## BN (F-43m), Cr on B's site, net spin 3 μB at charge 0 and 4 μB at charge -1
DFT-r2SCAN results
mass-weighted displacement ΔQ between the charge states (0/-1): 0.90 amu^½ Å
largest displacement of an atom between the charge states (0/-1): 0.10 Å

## the reaction SiH2(CH3)2* → SiH2CH3* + CH3* on Pt(111)
harmonic transition-state theory on rev-vdW-DF2 results
remark: this method missed its lab check on barriers; the path may rise further; it probably has a faster way to split; only an estimate, as no saddle converged; a reactant or product has no intact minimum; further bonds break past the saddle
log10 of the backward rate constant in s⁻¹ (300 °C, per site at unit coverages): 1.4

## Rh(hfac)(CO)2 adsorbed on Rh(211) precovered with 5.6 CO per nm², 1.78 nm² cell, hfac: hexafluoroacetylacetonate
r2SCAN+rVV10//rev-vdW-DF2 results
remark: the same calculation in rev-vdW-DF2 missed its lab check on clean surfaces; the slab's lower magnetic state isn't used
adsorption energy (negative if bound): -3.32 eV

## tantalum at the coincidence interface joining Mo(110) to a graphene bilayer, most stable site, one solute atom per 1.12 nm², matched at 16:22 surface cells, rotated by 6.2°, graphene strained by -0.1% and -2.6%
r2SCAN+rVV10 results
remark: an idealized interface, with no sites tried inside the graphene
shortest Ta-C distance from the solute: 2.46 Å
shortest Ta-Mo distance from the solute: 2.76 Å
Bader charge of the Ta solute: 0.75 e
Hirshfeld magnetic moment of the Ta solute: 0.00 μB
Voronoi volume of the Ta solute: 15.8 Å³